{"formula": "NbMo5IrPt", "sg": "Pmm2", "xc": "revPBE", "theoretical band gap [eV]": 0.00}